[DFT-PBEsol] iridium (space group Fm3̄m, no. 225), random distribution of Ar on the Ir sublattice, concentration of 5.8 per 100 host sites: typical dNN(Ar–Ar) = 3.22 Å, typical nearest-neighbor distance from Ar to Ir = 2.73 Å, typical dNN(Ir–Ir) = 2.66 Å